PBEsol gives S atom adsorption on the (111) surface of Ag (space group Fm-3m) (stepped (557) without reconstruction, close-packed A step with fourfold microfacet, 14.1 Å terrace width, 8.6 Å of step per S) (remark: not checked against measurements; sensitive to the k-mesh) a step binding energy (most stable step site vs. most stable terrace site, positive if the step is favored) of 0.30 eV, a change in step line energy upon S segregation from the terrace to the step edge of -35 meV/Å, a log10 enrichment factor of the preferred step site over the preferred terrace site from dilute-limit Boltzmann statistics at 25 °C of 5.0, a log10 enrichment factor of the preferred step site over the preferred terrace site from dilute-limit Boltzmann statistics at 200 °C of 3.2 and a log10 enrichment factor of the preferred step site over the preferred terrace site from dilute-limit Boltzmann statistics at 400 °C of 2.2.

transition-state theory on r2SCAN+rVV10 gives the reaction [C2H5O]* + MoCl5 → Cl* + [C2H5O]MoCl4 at a full inhibitor layer of ethanol (bound by EtOH + OH* → C2H5O* + H2O; 5.9 per nm²), less one molecule per cell, on non-crystalline HfO2 with 6.7 surface OH groups per square nanometer (at a gas pressure of 10 Pa, in a 1.19 nm² simulation cell) (remark: not checked against measurements; a structure isn't fully relaxed; from a constrained structure, not a true saddle; its electronic state is in doubt; one patch of a glass that a learned potential made; the top may be a constrained point on the way into the layer; with estimated vibrations) a log10 A (s⁻¹), reaction from the adsorbed state, 400 °C of 10.7 and a log10(k/s⁻¹) from the adsorbed state at 400 °C of 7.2.